Formula  System  Theory  Remark  Result
elementary step MoOCl4(ads) + Si(ads) → MoOCl3(ads) + SiCl(ads) on the Si-terminated (110) surface of Mo5Si3  -  r²SCAN+rVV10//rev-vdW-DF2  this method puts whole depositions too far uphill; a bond is so stretched that an adsorbate may be little more than its pieces  reaction energy with each species adsorbed separately -1.08 eV
amorphous Si3N4 with 4.3 NH2 and 4.3 NH per nm²  reaction N-H* + SiH3Cl → N-SiH3* + HCl, 1.16 nm² cell  r²SCAN+rVV10  not checked against measurements; its edge-sharing tetrahedra may be unusually reactive; one patch of a glass that a learned potential made; the slab has a lower form  reaction energy from the separated reactants to the separated products 0.21 eV
clean molybdenum (110) surface  reaction FC6H4NH2 → C6H5FN* + H* (by N-H scission), lateral cell area: 1.12 nm²  rev-vdW-DF2//r²SCAN+rVV10  not checked against measurements  reaction energy with the products still adsorbed and the surface annealed, referenced to the separated reactants -3.43 eV
OH-terminated amorphous HfO2 (6.7 OH nm⁻²)  reaction SiMe2(NMe2)2 → SiMe2(NMe2)* + NMe2* (SiMe2(NMe2)2 = bis(dimethylamino)dimethylsilane), lateral cell area: 1.19 nm²  HSE06-D3(BJ)//r²SCAN+rVV10  not checked against measurements; one patch of a glass that a learned potential made; other bonds change too  reaction energy with the products still adsorbed and the surface annealed, referenced to the separated reactants -0.94 eV
clean ruthenium (10-10) surface  reaction BuSH → SBu* + H* (by S-H scission; BuSH = butanethiol), lateral cell area: 0.92 nm²  r²SCAN+rVV10  not checked against measurements; r2SCAN+rVV10's magnetism here may be an artefact  final-state energy with products adsorbed, relative to reactants at infinite separation -3.37 eV
2×1-reconstructed Si(001), otherwise H-terminated  reaction C2H5* → H* + C2H4(g) (β-hydride elimination; the group's β H atom goes to the Si atom that bore the alkyl) at the two atoms of one dimer (Si-C2H5 and Si-H), 2.36 nm² slab cell  HSE06-D3(BJ)//r²SCAN+rVV10  not checked against measurements  energy of reaction to the separated products 1.77 eV; reaction energy ΔE before by-product desorption, products adsorbed 1.57 eV; ΔE_des of the gaseous product 0.20 eV
the reaction NiCl* → Ni* + Cl* on Ni-terminated δ-Ni2Si(100) (axes b < a < c)  -  rev-vdW-DF2  this method puts whole depositions too far uphill  reaction energy with each species adsorbed separately 0.12 eV
*AlHCl → *AlCl + *H over Ir(111)  -  RPBE//rev-vdW-DF2  this method puts whole depositions too far uphill; a bond is so stretched that an adsorbate may be little more than its pieces  reaction energy with each species adsorbed separately 0.09 eV
step Si2H6* + Br* → SiH3SiH2* + HBr* on the Si-terminated (112) facet of the tetragonal phase of MoSi2  -  RPBE//rev-vdW-DF2  not checked against measurements  reaction energy with each species adsorbed separately 0.63 eV
MoO(NH2)Cl* decomposition to MoO(NH2)* + Cl* over Mo/N-terminated β-Mo2N(001)  -  r²SCAN+rVV10//rev-vdW-DF2  this method puts whole depositions too far uphill  reaction energy with each species adsorbed separately -0.19 eV
H2O + I → HI + OH reaction with all species adsorbed on Co(0001)  -  optB88-vdW//rev-vdW-DF2  not checked against measurements  reaction energy with each species adsorbed separately 1.39 eV
reaction Ni(cyclo[C(CHCH3)CHCHCHCH])(EtCp)* → Ni(EtCp)* + cyclo[C(CHCH3)CHCHCHCH]* on Al/Ni-terminated NiAl(110)  -  RPBE//rev-vdW-DF2  this method puts whole depositions too far uphill  reaction energy with each species adsorbed separately -1.33 eV
*HCO → *CH + *O on the N/Ti-terminated TiN(100) facet  -  rev-vdW-DF2  not checked against measurements  reaction energy with each species adsorbed separately 0.01 eV
*AlHCl2 → *AlHCl + *Cl on the Al/Ir-terminated IrAl(110) facet  -  r²SCAN+rVV10//rev-vdW-DF2  this method puts whole depositions too far uphill; a bond is so stretched that an adsorbate may be little more than its pieces  reaction energy with each species adsorbed separately 0.21 eV
OH-terminated amorphous SiO2 (4.1 OH nm⁻²)  reaction O-[C6H15Si]* + Hf(NMe2)4 → O-Hf(NMe2)3* + [C6H15Si]NMe2 (Hf(NMe2)4 = tetrakis(dimethylamido)hafnium) at a full inhibitor layer of butyl(dimethylamino)dimethylsilane (bound by SiMe2(nBu)(NMe2) + H* → SiC6H15* + C2H7N; 2.1 per nm²), less one molecule per cell,, lateral cell area: 1.45 nm²  rev-vdW-DF2//r²SCAN+rVV10  not checked against measurements; one patch of a glass that a learned potential made; the slab has a lower form  final-state energy with products adsorbed, relative to reactants at infinite separation -0.37 eV; reaction energy from the separated reactants to the separated products -0.06 eV
elementary step AlCl3F* → AlCl3* + F* on the Al-terminated (110) surface of γ-TiAl  -  optB88-vdW//rev-vdW-DF2  this method puts whole depositions too far uphill  reaction energy with each species adsorbed separately 0.04 eV
the reaction AlCpCl* → Al(Cp)* + Cl* on Al-terminated RuAl(100)  -  optB88-vdW//rev-vdW-DF2  this method puts whole depositions too far uphill  reaction energy with each species adsorbed separately 0.32 eV
FSG (SiOF) with 7 at.% F (modeled as Si36F8O68)  reaction Si-O + HCl → Si-Cl + H-O of one molecule with one Si-O bond, at a typical Si–O–Si linkage of 142°, breaking bond 1.62 Å, target Si bonded to 4 O, leaving O to 2 Si  r²SCAN+rVV10  this method missed its lab check on reaction energies; the glass is a bond-switching model  overall reaction energy from the free gas molecule and guest-free glass to the product (negative if downhill) 0.98 eV
the reaction SiBr3CH3* → SiBr2CH3* + Br* on Si-terminated TiSi(210) (axes b < c < a)  -  rev-vdW-DF2  not checked against measurements  reaction energy with each species adsorbed separately -1.66 eV
dissociation of adsorbed BO into adsorbed B and O on Co/Si-terminated CoSi(100)  -  rev-vdW-DF2  not checked against measurements  reaction energy with each species adsorbed separately 1.37 eV
4H-SiC(0001) with a single hydrogen atom chemisorbed on each first-layer Si atom  etch step (*C)3SiH + F2(g) → (*C)2SiHF + *CF (F2 breaking the Si-C back bond), periodic slab with a lateral area of 0.98 nm²  r²SCAN+rVV10  not checked against measurements; a ligand bridges two atoms, which the equation doesn't show; on the hexagonally stacked one of this polytype's two terraces  product energy minus the sum of the isolated reactant energies -2.16 eV
clean tungsten (110) surface  reaction MoCl5 → MoCl5* (between the inhibitors) at a full inhibitor layer of butylamine (bound by BuNH2 → C4H10N* + ½ H2; 6.1 per nm²), less one molecule per cell,, lateral cell area: 1.48 nm²  r²SCAN+rVV10  not checked against measurements  final-state energy with products adsorbed, relative to reactants at infinite separation -3.14 eV
CHCCHCC* → CCCHCC* + H* on the Sc/Si-terminated ScSi(010) surface (lattice constants c < a < b)  -  rev-vdW-DF2  not checked against measurements  reaction energy with each species adsorbed separately 0.07 eV
Al3Sc(111), Al/Sc-terminated: C2H2* → 2 CH*  -  optB88-vdW//rev-vdW-DF2  not checked against measurements  reaction energy with each species adsorbed separately 0.34 eV
AlH2(CH2CHCH2)(a) → AlH2(a) + CH2CHCH2(a), CoAl(110), Al/Co termination  -  RPBE//rev-vdW-DF2  this method puts whole depositions too far uphill  reaction energy with each species adsorbed separately 0.15 eV
ring cleavage of surface-bound cyclo[CCCH2CHCCCHCH2] to give the open-chain species CCHCH2CCCH2CHC* on Rh(211)  -  r²SCAN+rVV10//rev-vdW-DF2  not checked against measurements; the slab's lower magnetic state isn't used  reaction energy with each species adsorbed separately -0.47 eV
amorphous SiOₓ with x = 1.5 (modelled as Si44O66)  reaction Si-O + HF → Si-F + H-O of one molecule with one Si-O bond, at one 1.66 Å bond picked for a low transition state, with the attacked Si bonded to 3 O and 1 Si, and the leaving O to 2 Si at an angle of 121° to the bond  PBE0-D3(BJ) on r²SCAN+rVV10 geometries  the same calculation in r2SCAN+rVV10 missed its lab check on reaction energies; the glass is a bond-switching model  overall reaction energy from the free gas molecule and guest-free glass to the product (negative if downhill) -0.32 eV
F atom transfer from adsorbed TaF5 to the Al-terminated Al3Ta(110) surface, leaving TaF4*  -  optB88-vdW//rev-vdW-DF2  this method puts whole depositions too far uphill  reaction energy with each species adsorbed separately -0.10 eV
Mo(CO)4(ads) → Mo(CO)3(ads) + CO(ads) on Mo3Si(110) with Si termination  -  optB88-vdW//rev-vdW-DF2  this method puts whole depositions too far uphill  reaction energy with each species adsorbed separately -0.74 eV
fluorinated α-Al2O3 (0001) surface with an F coverage of 15.3 nm⁻²  ligand transfer F* + Si(CH3)3(NMe2) → NMe2* + SiF(CH3)3, which hands NMe2 to a top Al atom (originally bonded to 3 O and 3 F), lateral cell area of 1.37 nm²  rev-vdW-DF2//r²SCAN+rVV10  not checked against measurements; a surface atom is also pulled from its site; the product has a lower form  reaction energy from the separated reactants to the separated products 2.09 eV; energy change on desorption of the gaseous product 0.76 eV
hydrogenated amorphous silicon carbide (SiC:H) with 42% H (modelled as Si40C44H60)  reaction Si-C + H2O → Si-OH + H-C of one molecule with one Si-C bond, at one 1.9 Å bond picked as typical, with the attacked Si bonded to 4 C, and the leaving C to 2 H and 2 Si at angles of 106°, 108° and 109° to the bond  rev-vdW-DF2 on r²SCAN+rVV10 geometries  the same calculation in r2SCAN+rVV10 missed its lab check on reaction energies; the glass is a bond-switching model  overall reaction energy from the free gas molecule and guest-free glass to the product (negative if downhill) 0.90 eV
*HfCl2 → *HfCl + *Cl on the Hf/N-terminated HfN(100) facet  -  RPBE//rev-vdW-DF2  this method puts whole depositions too far uphill; the program warned about an electronic state  reaction energy with each species adsorbed separately 0.75 eV